First-principles data

Calculations on a Zn atom (bonded to 4 O at 1.89 to 2.10 Å) in low-density non-crystalline InGaZnO4 (mass density 5.53 g/cm³) (defect-free, melt-quenched sample 8) with HSE06 on r2SCAN geometries (remark: such values missed their lab check; a learned potential made the glass) yield a quadrupole coupling C_Q of ⁶⁷Zn of 20.1 MHz.